GaSr₂SbP (space group P2₁/m) by r²SCAN+rVV10 → volume 29.9 Å³/atom
Ac₃Cu₂CmO₈ (space group P4mm) by r²SCAN+U → sizes of spin moments (with spin-orbit coupling, Cu) 0.49 μB, sizes of spin moments (with spin-orbit coupling, Cm) 6.11 μB
VTl₂IBr₅ (space group Imm2) by r²SCAN+U+rVV10 → hole mass (along c) 0.76 m_e, hole mass (along a) 0.88 m_e, hole mass (along b) 0.97 m_e
ThNCl (space group P4/nmm) by r2SCAN meta-GGA → gap slope with pressure -48.3 meV/GPa, calculated gap slope with log volume 4.12 eV, calculated least direct gap slope with log volume 3.79 eV, hydrostatic bulk modulus 85.2 GPa
Sn4TeSe2S (space group P2/m) by r²SCAN+rVV10 (remark: metallic, and in good metals electrons carry most of the heat) → bulk over shear modulus 1.74, longitudinal sound speed 3.98 km/s, transverse sound speed 2.27 km/s, mean sound speed 2.52 km/s, Debye temperature 249 K, minimum lattice thermal conductivity 0.52 W/(m K)
MnLiBr₃ (space group P2₁/m) by r²SCAN+U+rVV10 → energy of formation -1.41 eV/atom
C20H12Cl2N2 (space group P-1) by r²SCAN+rVV10 → hole mass (at 20° from [1−1−1]) 2.1 m_e, hole mass (at 28° from [111]) 2.4 m_e, hole mass (along [11−1]) 9.1 m_e
Zn₂Au₄Mg₂Ba₃ (space group P-3m1) by r2SCAN meta-GGA → volume 28.0 Å³/atom
AgYLa (space group I4mm) by r2SCAN meta-GGA → width of hyperbolic range 0.00 eV, mean interband ε2 from 800 to 2500 nm 29
FeAgTl₂F₆ (space group R-3) by HSE06 hybrid DFT → calculated band gap 3.60 eV
C₁₃H₁₃AgN₄O₃S (space group P-1) by r²SCAN+rVV10 → elastic constant (C44) 7.0 GPa, elastic constant (C55) 14.9 GPa, elastic constant (C66) 6.5 GPa, elastic constant (C14) 0.1 GPa, elastic constant (C15) 5.2 GPa, elastic constant (C16) 1.7 GPa
ordered Hf₀.₅Zr₀.₅Zn (space group P4/mmm) by r2SCAN meta-GGA → states at the Fermi level per eV per atom of its element (Hf 5d) 0.25, states at the Fermi level per eV per atom of its element (Zr 4d) 0.32, states at the Fermi level per eV per atom of its element (Zn 3d) 0.005